Computed values

1. Li₄CeCu₃F₁₂ [Im3̄]: r²SCAN+U imaginary part of the interband dielectric function at 3 eV 0.00, imaginary part of the interband dielectric function at 5 eV 0.58
2. Th₃MoN₆ [Cmc2₁]: DFT (r2SCAN) DOS effective mass md* of the conduction band 5.4 m₀, CB effective density of states at room temperature 3.1e+20 cm⁻³, energy offset of the second conduction band from the first 0.00 eV, hole effective mass mh* 2.0 m₀, m*_DOS,h 3.8 m₀, effective valence band density of states (300 K) 1.9e+20 cm⁻³
3. AlSnO₃ [P3̄1m]: DFT (r2SCAN) bulk/shear modulus ratio 2.34, speed of longitudinal sound waves 6.27 km/s, vt 3.27 km/s, mean sound speed 3.66 km/s, Debye temperature 454 K, minimum phonon thermal conductivity 1.2 W m⁻¹ K⁻¹
4. CsTlZrF6 [P312]: DFT (r2SCAN) DOS effective mass md* of the conduction band 1.9 m₀, CB effective density of states at room temperature 6.7e+19 cm⁻³, energy offset of the second conduction band from the first 0.84 eV, hole effective mass mh* 11 m₀, m*_DOS,h 13 m₀, effective valence band density of states (300 K) 1.2e+21 cm⁻³
5. La₂Pd₄Ge₃Bi [P4̄m2]: DFT (r2SCAN) C_abs/V of a small sphere in water (400–700 nm) 23 μm²/μm³, C_abs/V of a small sphere in water (700–1350 nm) 6.7 μm²/μm³
6. Zr₂SnSb₃ [P4̄m2]: DFT (r2SCAN) reflectivity for light of wavelength 450 nm 53 %, reflectivity for light of wavelength 550 nm 54 %, reflectivity for light of wavelength 633 nm 51 %, reflectivity for light of wavelength 650 nm 51 %
7. La₂MgAl₃ [R3̄m]: DFT (r2SCAN) Drude plasma frequency 3.84 eV, RMS Fermi velocity 5.11 ×10⁵ m/s, ρ0λ product 18.8 ×10⁻¹⁶ Ω m², lowest plasma frequency ωp 3.20 eV, maximum Drude plasma frequency 4.12 eV, figure of merit ρλ along the optimal transport axis 17.4 ×10⁻¹⁶ Ω m²
8. SrMgAu₂Ga [I4̄m2]: DFT (r2SCAN) C_abs/V of a small sphere in water (400–700 nm) 29 μm²/μm³, C_abs/V of a small sphere in water (700–1350 nm) 4.1 μm²/μm³